First-principles data

Within LDA, tetragonal tungsten silicide in I4/mmm is found to have a net magnetic moment μ of 0.00 μB/atom. Within r²SCAN, SnMoO₅ in P1̄ is found to have a net magnetic moment μ of 0.00 μB/atom. Within PBE, K2W3P3 in P-6m2 is found to have a net magnetic moment μ of 0.00 μB/atom. Ca₄CdO₅ in I4/m was studied in r²SCAN, where its net magnetic moment μ equals 0.00 μB/atom. BaPtAu in P6₃/mmc was studied in r2SCAN+rVV10, where its net magnetic moment μ equals 0.00 μB/atom. Bi₂CdS₄ in C2/m was studied in r2SCAN+rVV10, where its net magnetic moment μ equals 0.00 μB/atom. Within PBE, KCu2Au4 in P4/mmm is found to have a net magnetic moment μ of 0.00 μB/atom. CeTaC2 in Pnma was studied in r²SCAN, where its net magnetic moment μ equals 0.00 μB/atom. Within r²SCAN, CuTaTc₂S₄ in P1̄ is found to have a net magnetic moment μ of 0.00 μB/atom. Within r²SCAN, BaSnF4 in P4/nmm is found to have a net magnetic moment μ of 0.00 μB/atom. Within r²SCAN, LaTcSi in P4/nmm is found to have a net magnetic moment μ of 0.00 μB/atom. Within r2SCAN+rVV10, RbPbBr3 in Pnma is found to have a net magnetic moment μ of 0.00 μB/atom. Within r2SCAN+rVV10, SrAgBi in P63/mmc is found to have a net magnetic moment μ of 0.00 μB/atom. Within r²SCAN, YbPtAl in Pnma is found to have a net magnetic moment μ of 0.00 μB/atom. Ag2ZrCl6 in P-31m was studied in r2SCAN+rVV10, where its net magnetic moment μ equals 0.00 μB/atom. Within r2SCAN+rVV10, Mo₂O₄(P₂O₇) in P2₁/m is found to have a net magnetic moment μ of 0.00 μB/atom.